DFT results

With r2SCAN+rVV10, we obtain for TlAcTe2 in No. 166 a distance to the next valence band of 0.78 eV.
With r2SCAN, we obtain for Ba3Ge2B6O16 in P-1 a distance to the next valence band of 0.00 eV.
With r2SCAN, we obtain for Ba3CrN4 in No. 61 a distance to the next valence band of 0.00 eV.
With r2SCAN, we obtain for YInF6 in No. 225 a distance to the next valence band of 0.00 eV.
With r2SCAN+rVV10, we obtain for C21H13CdNO4 in No. 2 a distance to the next valence band of 0.00 eV.
With r2SCAN+rVV10, we obtain for anti-Ruddlesden–Popper Ba4As2O a distance to the next valence band of 0.00 eV.
With r2SCAN, we obtain for pyrite ferrous disulfide a distance to the next valence band of 0.00 eV.
With r2SCAN+rVV10, we obtain for BaSnSiS4 in P21/m a distance to the next valence band of 0.35 eV.